Calculated properties

Compound; System; Method; Remark; Result
isolated slab with 8 metal-atom layers built from bulk ferroelectric Pca21 HfO2 in the (101) orientation; polar axis ∥ c, double-sided HF adsorption at 1 per 36 Å² per face; r²SCAN+rVV10; not checked against measurements; "mean nearest-neighbor cation–anion distance in cation layer 1 from the polarization's positive face 2.073 Å; mean nearest-neighbor cation–anion distance in cation layer 2 from the polarization's positive face 2.111 Å; mean nearest-neighbor cation–anion distance in cation layer 3 from the polarization's positive face 2.125 Å; mean nearest-neighbor cation–anion distance in cation layer 4 from the polarization's positive face 2.117 Å; mean nearest-neighbor cation–anion distance in cation layer 5 from the polarization's positive face 2.117 Å; mean nearest-neighbor cation–anion distance in cation layer 6 from the polarization's positive face 2.121 Å"
isolated slab with 8 metal-atom layers built from bulk ferroelectric Pca21 ZrO2 in the (101) orientation; polar axis along c, 1 × (O → 2 F) per face per 37 Å² cell, face polarity as cut; r²SCAN+rVV10; "not checked against measurements; the film left that phase as it relaxed, and what it became depends on the search"; "mean nearest-neighbor cation–anion distance in cation layer 1 from the polarization's positive face 2.087 Å; mean nearest-neighbor cation–anion distance in cation layer 2 from the polarization's positive face 2.136 Å; mean nearest-neighbor cation–anion distance in cation layer 3 from the polarization's positive face 2.142 Å; mean nearest-neighbor cation–anion distance in cation layer 4 from the polarization's positive face 2.145 Å; mean nearest-neighbor cation–anion distance in cation layer 5 from the polarization's positive face 2.145 Å; mean nearest-neighbor cation–anion distance in cation layer 6 from the polarization's positive face 2.142 Å"
a free-standing (101) film of 5 cation layers cut from tetragonal (P42/nmc) Hf0.5Zr0.5O2; indexed on a 3.6 × 3.6 × 5.2 Å cell, Hf and Zr in alternate planes, bare; r²SCAN+rVV10; not checked against measurements; "⟨d_bond⟩ in cation layer 1 from the surface (both faces averaged) 2.159 Å; ⟨d_bond⟩ in cation layer 2 from the surface (both faces averaged) 2.157 Å; ⟨d_bond⟩ in cation layer 3 from the surface (both faces averaged) 2.157 Å"